Compound & Symmetry & Method & Result \\
\hline
Mg2AgPd2Sn & C2/m, No. 12 & PBEsol & mean atomic volume 16.8 Å^3/atom \\
ZnSiSbAs & I212121, No. 24 & B1WC & calculated bandgap energy 1.07 eV \\